Computed values

formula; symmetry; case; functional; absolute Seebeck coefficient S(T = 300 K) at doping level N = 1e+18 cm⁻³ [uV/K]; absolute Seebeck coefficient S(T = 300 K) at doping level N = 1e+19 cm⁻³ [uV/K]; absolute Seebeck coefficient S(T = 300 K) at doping level N = 1e+20 cm⁻³ [uV/K]; absolute Seebeck coefficient S(T = 300 K) at doping level N = 1e+21 cm⁻³ [uV/K]
lutetium oxysulphide (Lu2O2S); P-3m1, No. 164; hole carriers; r2SCAN with spin–orbit coupling; 579; 383; 204; 65